| Compound | Symmetry | Case | Functional | Remark | Result |
|---|---|---|---|---|---|
| trigonal Sn₄S₄Te₃Se | P3m1 | atomically thin sheet, 1-layer-thick film | PBEsol | doubtful | work function φ 4.96 eV |
| tetragonal GeSiO₄ | P-42₁m | Ga_{Ge}, site fraction 1/4 | PBEsol | - | cell parameter a 4.317 angstrom; cell parameter along the c axis 5.608 angstrom; ⟨d⟩ from the doped site to its 6 NNs 1.938 angstrom; relative change in volume per atom 1.033 % |
| CoCu | P-6m2 | (11-20) surface, 4.9 Å film | PBE | - | work function φ 3.79 eV |
| rhombohedral CdHgSTe | R3m | Ag_{Cd}, site fraction 1/7 | MACE-MPA-0 (machine-learned potential) | - | energy of substitution 0.97 eV |
| Ga4Al3As7 | R3m | neutral Ga-on-As antisite (site 6 of 7), 56-atom cell, from the pure elements | LDA | doubtful: it includes the strain energy of another functional's geometry | E_f 2.60 eV |
| hexagonal Ti₃Co₃Si₂Ge | P-6 | - | PBE | - | volume per atom 13.2 Å³/atom |
| rhombohedral Hf₂TaWC₃ | R3m | Zr_{Ta}, site fraction 1/4 | PET-OMat-S (machine-learned potential) | - | energy of substitution -0.23 eV |
| monoclinic Sc₃InN₄(010) surface | C2/m | d_slab = 4.9 Å | PBE | - | work function φ 3.95 eV |